Sr₂Pd₄InGe₃ (space group P4̄m2); r²SCAN; atomic volume: 20.5 Å³ per atom
Rb₆H₅I (space group C2/m); r²SCAN+rVV10; d_NN(Rb–H): 2.81 Å; d_NN(Rb–I): 3.45 Å
La3Fe3Ga (space group Cmcm); r²SCAN; mean Bader basin volume V_Bader of La: 25.1 Å^3; mean Bader basin volume V_Bader of Fe: 20.6 Å^3; mean Bader basin volume V_Bader of Ga: 23.8 Å^3
Cd₄SiSe₆ (space group Cc); r²SCAN+rVV10; E above hull: 0.0 meV atom⁻¹; cohesive energy: 3.08 eV per atom; density ρ: 5.52 g/cc [experiment: density 5.543 g/cm³ (monoclinic, calculated from X-ray cell)]
Mg₃Ni₆Si₅ (space group Pmmn); r²SCAN; formation energy from the elements: -0.42 eV per atom
Cu3In3Ta2S8 (space group C2); r²SCAN; E above hull: 116 meV atom⁻¹; cohesive energy: 4.35 eV per atom; density ρ: 4.70 g/cc; formation energy per atom including spin-orbit coupling: -0.695 eV per atom
BaTaF₇ (space group P2₁/m); r²SCAN; electron effective mass at 4° from the c axis: 7.8 m_0; electron mass parallel to the b-axis: 16 m_0
C₁₆H₂₈CuN₂O₁₀S₄ (space group P1̄); HSE06; magnitude of the largest Cu magnetic moment within atomic spheres: 0.47 μ_B
Ge₂SiAs₃ (space group C2/m); r²SCAN+rVV10; CBM effective mass: 0.41 m_0
KPmTe4 (space group P4/nbm); HSE06 (remark: 4f levels left out); computed smallest valence-to-conduction band separation at the same k-point: 1.58 eV; computed E_g^SOC: 0.70 eV; computed lowest direct bandgap including spin-orbit interaction: 1.51 eV
RbAcSiO₄ (space group P2₁/m); r²SCAN; Bader partial charge averaged over Rb sites: 0.88 e; Bader partial charge averaged over Ac sites: 2.31 e; Bader partial charge averaged over Si sites: 3.28 e; Bader partial charge averaged over O sites: -1.62 e
KLi₂CrH₆ (space group Pnnm); HSE06; computed band gap: 3.94 eV